Simulation summary

When Sn3Se4 (space group R-3m) is calculated with r²SCAN+rVV10, the bulk modulus B is 39 GPa.
We ran DFT (r2SCAN) on Ta6MoFe (space group I4/mmm) and found that its bulk modulus B is 207 GPa.
We ran r²SCAN+D3 on TiTe5 (space group Cmcm) and found that its bulk modulus B is 26 GPa.
When inverse perovskite Tm3InN is calculated with DFT (r2SCAN), the bulk modulus B is 102 GPa.
We ran r²SCAN+rVV10 on BiCoS (space group P213) and found that its bulk modulus B is 115 GPa.
When Sc4Bi2O (space group I4/mmm) is calculated with r²SCAN+rVV10, the bulk modulus B is 82 GPa.
When TiFeB3 (space group Cmcm) is calculated with DFT (r2SCAN), the bulk modulus B is 238 GPa.
When Fe4Zn (space group I4/m) is calculated with DFT (r2SCAN), the bulk modulus B is 151 GPa.
We ran DFT (r2SCAN) on SmAgAs2 (space group Pnma) and found that its bulk modulus B is 83 GPa.
We ran r²SCAN+rVV10 on ordered CdTe0.25Se0.75 (space group P-43m) and found that its bulk modulus B is 51 GPa.
When Y12Co6Ag (space group Im-3) is calculated with DFT (r2SCAN), the bulk modulus B is 49 GPa.
When Ni2Pt5Si (space group Pbam) is calculated with DFT (r2SCAN), the bulk modulus B is 224 GPa.
Experiment gives InAs (Fm-3m) a bulk modulus of 40.6 GPa (rock-salt, high-pressure phase, extrapolated to zero pressure, EDXD). We ran DFT (r2SCAN) on rock-salt InAs (space group Fm-3m) and found that its bulk modulus B is 72 GPa.
When SmBi2O4Br (space group P4/mmm) is calculated with r²SCAN+D4, the bulk modulus B is 75 GPa.
We ran r²SCAN+rVV10 on Ni5Ir (space group C2/m) and found that its bulk modulus B is 245 GPa.
When CoAl5 (space group I4/mcm) is calculated with DFT-PBEsol, the bulk modulus B is 108 GPa.